a-InGaO (In:Ga = 1:2), Ga atom (neighbours O at 1.85, 1.90, 2.04, 2.30 and 2.32 Å; H at 1.62 Å; nearest metal In at 2.96 Å; 1.62 Å from the defect) at interstitial H (charge -1; as H on metal; nearest metals Ga at 1.6 Å, In at 2.1 Å, Ga at 2.8 Å, Ga at 2.8 Å and Ga at 2.8 Å) by LAK ΔSCF on r2SCAN geometries (remark: not checked against measurements; a learned potential made the glass; usually not the lowest form at this charge; without the cell's charged background, about 0.2 eV higher per unit of positive charge) → Ga 2p chemical shift in binding energy, referenced to the average of all Ga sites in the defect-free film -0.12 eV
amorphous Ga$_2$O$_3$, Ga atom (with a share of the trapped electrons; neighbours O at 1.89, 1.92 and 1.98 Å; nearest metal Ga at 2.50 Å; 4.75 Å from the defect) at interstitial H (charge -1; as a hydroxyl; nearest metals Ga at 2.4 Å, Ga at 2.4 Å, Ga at 2.9 Å, Ga at 3.3 Å and Ga at 3.4 Å) by r2SCAN ΔSCF (remark: not checked against measurements; a learned potential made the glass; metals trap two of the electrons; includes a lasting rearrangement of the glass; without the cell's charged background, about 0.2 eV higher per unit of positive charge) → Ga 2p chemical shift in binding energy, referenced to the average of all Ga sites in the defect-free film -0.58 eV
a-GaZnO (Ga:Zn = 1:5), Ga atom (with a share of the trapped electrons; neighbours O at 1.93, 1.96 and 2.03 Å; nearest metal Zn at 2.43 Å; 2.77 Å from the defect) at interstitial H (charge -1; as a hydroxyl; nearest metals Zn at 2.4 Å, Zn at 2.6 Å, Zn at 2.7 Å, Zn at 2.7 Å and Zn at 2.7 Å) by r2SCAN ΔSCF (remark: not checked against measurements; a learned potential made the glass; metals trap two of the electrons, and in HSE06 such forms are almost never as stable as charge +1; includes a lasting rearrangement of the glass; without the cell's charged background, about 0.2 eV higher per unit of positive charge) → Ga 2p chemical shift in binding energy, referenced to the average of all Ga sites in the defect-free film -0.28 eV
a-GaZnO (Ga:Zn = 2:1), Ga atom (with a share of the trapped electrons; neighbours O at 1.85, 1.86 and 1.86 Å; nearest metal Ga at 2.41 Å; 3.45 Å from the defect) at interstitial H (charge -1; as a hydroxyl; nearest metals Ga at 2.3 Å, Zn at 2.5 Å, Ga at 2.7 Å, Zn at 2.8 Å and Ga at 2.9 Å) by HSE06 ΔSCF on r2SCAN geometries (remark: not checked against measurements; a learned potential made the glass; metals trap two of the electrons; without the cell's charged background, about 0.2 eV higher per unit of positive charge) → Ga 2p chemical shift in binding energy, referenced to the average of all Ga sites in the defect-free film -0.91 eV
a-GaZnO (Ga:Zn = 5:1), Ga atom (neighbours O at 1.83, 1.94, 1.98 and 2.20 Å; H at 1.55 Å; nearest metal Ga at 3.00 Å; 1.55 Å from the defect) at interstitial H (charge -1; as H on metal; nearest metals Ga at 1.5 Å, Ga at 2.4 Å, Ga at 2.6 Å, Ga at 3.0 Å and Ga at 3.1 Å) by r2SCAN ΔSCF (remark: not checked against measurements; a learned potential made the glass; usually not the lowest form at this charge; without the cell's charged background, about 0.2 eV higher per unit of positive charge) → Ga 2p chemical shift in binding energy, referenced to the average of all Ga sites in the defect-free film -0.73 eV
a-GaZnO (Ga:Zn = 1:1), Ga atom (neighbours O at 1.81, 1.83, 1.85 and 1.87 Å; nearest metal Zn at 3.17 Å; 2.56 Å from the defect) at interstitial H (charge +1; as a hydroxyl; nearest metals Ga at 2.4 Å, Zn at 2.5 Å, Ga at 2.6 Å, Zn at 3.1 Å and Zn at 3.1 Å) by HSE06 ΔSCF on r2SCAN geometries (remark: not checked against measurements; a learned potential made the glass; includes a lasting rearrangement of the glass; without the cell's charged background, about 0.2 eV higher per unit of positive charge) → Ga 2p chemical shift in binding energy, referenced to the average of all Ga sites in the defect-free film 0.22 eV
a-InGaO (In:Ga = 1:5), Ga atom (neighbours O at 1.83, 1.90, 2.12 and 2.23 Å; H at 1.58 Å; nearest metal Ga at 2.86 Å; 1.58 Å from the defect) at an O vacancy holding one H (charge +1; as H on metal; the missing O was bonded to 3 Ga; nearest metals Ga at 2.0 Å, Ga at 2.1 Å, Ga at 2.2 Å, In at 3.5 Å and In at 3.7 Å) by HSE06 ΔSCF on r2SCAN geometries (remark: not checked against measurements; a learned potential made the glass; without the cell's charged background, about 0.2 eV higher per unit of positive charge) → Ga 2p chemical shift in binding energy, referenced to the average of all Ga sites in the defect-free film 0.13 eV
InGaZnO$_4$ in a low-density amorphous state at 4.75 g/cm³, metal with a share of the trapped electrons at an O vacancy (charge 0) by LAK ΔSCF on r2SCAN geometries (remark: not checked against measurements; a learned potential made the glass; some sites aren't minima in HSE06; some sites include a lasting rearrangement of the glass) → mean Ga 2p core-level binding-energy shift over 18 Ga sites (relative to the Ga mean in the defect-free film) -0.45 eV, lower end of the range of Ga 2p binding-energy shifts ΔE$_b$ at 18 Ga sites (zero at the Ga mean of the film without defects) -0.92 eV, highest Ga 2p core-level shift among 18 Ga sites, relative to the mean Ga 2p binding energy of the defect-free film -0.03 eV, Ga 2p binding energy shift scatter (1σ, 18 sites where the selected atom is Ga) 0.30 eV, mean In 3d core-level binding-energy shift over 34 In sites (relative to the In mean in the defect-free film) -0.24 eV, lower end of the range of In 3d binding-energy shifts ΔE$_b$ at 34 In sites (zero at the In mean of the film without defects) -1.03 eV
amorphous In-Ga-Zn-O (In:Ga:Zn = 4:1:1), Ga atom (neighbours O at 1.82, 1.86 and 1.86 Å; H at 1.65 Å; nearest metal In at 3.14 Å; 1.65 Å from the defect) at an O vacancy holding one H (charge +1; as H on metal; the missing O was bonded to 2 In, 1 Ga and 1 Zn; nearest metals Ga at 1.9 Å, In at 2.3 Å, Zn at 2.5 Å, In at 2.7 Å and In at 3.9 Å) by r2SCAN ΔSCF (remark: not checked against measurements; a learned potential made the glass; without the cell's charged background, about 0.2 eV higher per unit of positive charge) → Ga 2p chemical shift in binding energy, referenced to the average of all Ga sites in the defect-free film 0.28 eV
Al$_2$O$_3$-on-GaN heterostructure with (0001) substrate orientation, Ga atom (bonded to 2 O at 1.87 to 2.07 Å and 2 N at 1.96 to 1.97 Å; 2.6 Å from the defect's centre; 0.5 Å into the GaN from the interface at the Ga face (0001) of GaN) at an N vacancy with added 2 F (charge +1; 1.1 Å into the GaN from the interface at the Ga face (0001) of GaN) in a stack by PBEsol ΔSCF on HSE06 geometries (remark: atoms' shifts narrowly missed their lab check; one small model of the interface; the glass has partly ordered; includes a wider rearrangement of the stack) → defect-induced shift in the Ga 2p binding energy of the same atom 0.66 eV, Ga 2p chemical shift due to initial-state effects, relative to the same atom in the defect-free system 0.56 eV, contribution of final-state screening to the gallium 2p XPS shift compared with the same atom without the defect 0.10 eV
amorphous In-Ga-Zn-O (In:Ga:Zn = 2:3:1), Ga atom (neighbours O at 1.87, 1.92, 2.02 and 2.12 Å; H at 1.63 Å; nearest metal In at 3.02 Å; 1.63 Å from the defect) at an O vacancy holding one H (charge +1; as H on metal; the missing O was bonded to 1 In and 2 Ga; nearest metals Ga at 1.6 Å, In at 2.5 Å, Ga at 2.8 Å, Ga at 2.8 Å and In at 3.2 Å) by r2SCAN ΔSCF (remark: not checked against measurements; a learned potential made the glass; includes a lasting rearrangement of the glass; without the cell's charged background, about 0.2 eV higher per unit of positive charge) → Ga 2p chemical shift in binding energy, referenced to the average of all Ga sites in the defect-free film 0.12 eV
SiO$_2$-on-GaN heterostructure with (1$\bar{1}$00) substrate orientation, Ga atom (bonded to 2 O at 1.78 to 2.12 Å and 2 N at 1.93 to 1.94 Å; 2.1 Å from the defect's centre; 0.6 Å into the GaN from the interface) at an N vacancy (charge +1; 0.6 Å into the GaN from the interface) in a stack by PBEsol ΔSCF on HSE06 geometries (remark: atoms' shifts narrowly missed their lab check; one small model of the interface; atoms move off their sites) → defect-induced shift in the Ga 2p binding energy of the same atom 0.95 eV, Ga 2p chemical shift due to initial-state effects, relative to the same atom in the defect-free system 0.92 eV, contribution of final-state screening to the gallium 2p XPS shift compared with the same atom without the defect 0.03 eV